First-principles data

When gaseous CrO2(NH2)2⁻ (doublet, anion of: diamidodioxochromium) is calculated with ωB97X-D3(BJ), the Hirshfeld atomic charge of Cr is 0.57 e, the Hirshfeld (stockholder) charge of each O atom is -0.49 e, the Hirshfeld fragment charge of each amide (NH2) ligand is -0.30 e, the Cr Hirshfeld spin population is 0.99, the Hirshfeld spin density on each oxygen atom is -0.03 and the Hirshfeld spin population on each NH2 ligand is 0.04.
When gaseous CrO2Br (name: bromodioxochromium) is calculated with ωB97X-D3(BJ), the Hirshfeld atomic charge of Cr is 0.74 e, the Hirshfeld (stockholder) charge of each O atom is -0.30 e, the Hirshfeld atomic charge of Br is -0.14 e, the Cr Hirshfeld spin population is 1.16, the Hirshfeld spin density on each oxygen atom is -0.07 and the Br Hirshfeld spin population is -0.01.
When gaseous CrF3 (name: chromium trifluoride) is calculated with ωB97X-D3(BJ), the Hirshfeld atomic charge of Cr is 0.83 e, the Hirshfeld (stockholder) charge of each F atom is -0.28 e, the Cr Hirshfeld spin population is 2.88 and the Hirshfeld spin density on each fluorine atom is 0.04.
When gaseous CrO2Br⁺ (singlet, cation of: bromodioxochromium) is calculated with ωB97X-D3(BJ) (remark: a ground state's spin is unsure), the Hirshfeld atomic charge of Cr is 1.03 e, the Hirshfeld (stockholder) charge of each O atom is -0.11 e and the Hirshfeld atomic charge of Br is 0.19 e.
We ran ωB97X-D3(BJ) on gaseous CrCp (name: (cyclopentadienyl)chromium) and found that its Hirshfeld atomic charge of Cr is 0.36 e, its Hirshfeld charge on the Cp ligand is -0.37 e, its Cr Hirshfeld spin population is 4.72 and its Hirshfeld spin on Cp is 0.28.
We ran ωB97X-D3(BJ) on gaseous CrO2Br2⁻ (doublet, anion of: dibromodioxochromium) and found that its Hirshfeld atomic charge of Cr is 0.50 e, its Hirshfeld (stockholder) charge of each O atom is -0.40 e, its Hirshfeld (stockholder) charge of each Br atom is -0.35 e, its Cr Hirshfeld spin population is 1.02, its Hirshfeld spin density on each oxygen atom is -0.05 and its Hirshfeld spin density on each bromine atom is 0.04.
When gaseous CrO2(OH)⁺ (singlet, cation of: hydroxodioxochromium) is calculated with ωB97X-D3(BJ), the Hirshfeld atomic charge of Cr is 1.17 e, the Hirshfeld charge on each terminal O atom bonded to the central Cr is -0.11 e and the charge on the hydroxy group from Hirshfeld population analysis is 0.06 e.
When gaseous Cr(PF3)3 (name: tris(trifluorophosphine)chromium) is calculated with ωB97X-D3(BJ) (remark: a ground state's spin is unsure), the Hirshfeld atomic charge of Cr is 0.11 e, the least positive Hirshfeld charge on one trifluorophosphine ligand is -0.09 e, the most positive Hirshfeld charge on one trifluorophosphine ligand is -0.01 e, the Cr Hirshfeld spin population is 3.63, the lowest Hirshfeld spin population on one trifluorophosphine ligand is 0.04 and the highest Hirshfeld spin population on one trifluorophosphine ligand is 0.16.